[r²SCAN + Kubo-Greenwood on PBEsol geometries] Rh (Fm-3m, #225), random substitution of rhodium by tantalum, c = 2.9/100 per lattice site, no phonons, direction-averaged: residual resistivity = 7.9 μΩ cm, residual resistivity per defect concentration = 2.7 μΩ cm per % of sites
[r²SCAN + Kubo-Greenwood on PBEsol geometries] Si2Ti (Fddd, #70), random substitution of titanium by hafnium, 19% of Ti sites, equivalent to 6.2 per 100 total lattice sites, no thermal vibrations, isotropic average (remark: over 15% unsure, as the sampled cells differ; the extrapolation to zero broadening is over 20% unsure; unreliable and perhaps mostly an artifact, as the method gives even the perfect crystal a sizable resistivity): residual resistivity = 3.5 μΩ cm, residual resistivity per defect concentration = 0.57 μΩ cm per % of sites